- Ag1 Mg1 (space group R-3m), (11-20) face, 7.5-Å-thick slab: BLYP E_vac − EF 3.0 eV
- 4H-cadmium iodide: PBE+D3(BJ) CBM effective mass 0.44 m0
- hexagonal diamond Si (space group P63/mmc), (11-20) surface, 3.8 Å film, hydrogen-capped: PBEsol electron affinity 2.6 eV
- antifluorite magnesium germanide (space group Fm-3m), (311) face, 13.4-Å-thick slab: PBEsol+D3(BJ) E_vac − EF 3.9 eV
- FeB-type LaSi (space group Pnma), neutral La vacancy, 32-atom cell, Si-rich: PBEsol defect formation enthalpy ΔHf 1.6 eV
- HfTaNbC3 (space group P3m1), Zr substituting for Nb, 1 in 4: PBE N(E) within ~0.4 eV of EF 0.283 states/eV per atom
- As3 Ga1 In2 (space group I-4m2), (100) face, 4.2-Å-thick slab: PET-OMat-S (machine-learned potential) surface energy γ 0.4 J/m²
- La2 S3 Y1 (space group Immm): revTPSS N(E) within ~0.4 eV of EF 0.507 states/eV per atom
- Hg2 S4 Se1 Zn3 (space group R3m), (11-20) face, 5.9-Å-thick slab: PBEsol surface energy γ 0.3 J/m²
- HfTiSi2 (space group Pmc21): r2SCAN+D3(BJ)-ATM+SOC N(E) within ~0.2 eV of EF 0.251 states/eV per atom
- ordered Si₀.₅Ge₀.₅ (space group P6₃mc), (10-10) face, 10.2-Å-thick slab passivated with hydrogen: SevenNet-0 (machine-learned potential) γ (relative to bulk and molecular H₂) 0.045 J/m²
- cubic lanthanum ferrite (space group Pm-3m): PBE magnetization M 0.6 μ_B/atom [experimental value: LaFeO3 (orthorhombic perovskite, Pnma): saturation moment per atom = 0.0088 μB (single crystal, in a saturating field, weak ferromagnetic moment of canted antiferromagnet, bulk)]
- ordered Hf₀.₁₂₅Ti₀.₈₇₅Si (space group Pm), neutral interstitial H atom, 32-atom simulation cell, with respect to the elemental phases: PET-MAD-S 1.6 (machine-learned potential) defect formation enthalpy ΔHf 0.3 eV
- C4 Nb1 Si3 (space group P3m1), substitutional P on the C site (site 2 of 4), substituted fraction x = 1/16: PBEsol energy of substitution 0.5 eV
- Nb1 Te4 W1 (space group P-6m2), neutral antisite W on the Te sublattice (next to 3 W), 24-atom simulation cell, with respect to the elemental phases: rev-vdW-DF2 defect formation enthalpy ΔHf 4.1 eV
- In7Bi (space group P-6m2), Pb substituting for In (site 3 of 3), 4.76% Pb: LAK (remark: doubtful: the k-mesh, or the interpolation on it, may be too coarse) N(E) within ~0.4 eV of EF 0.465 states/eV per atom